Calculated properties

Within r2SCAN meta-GGA, tetragonal PbCeSi2O8 (I-4m2, tetragonal) is found to have a G-modulus of 58 GPa and an elastic modulus of 155 GPa.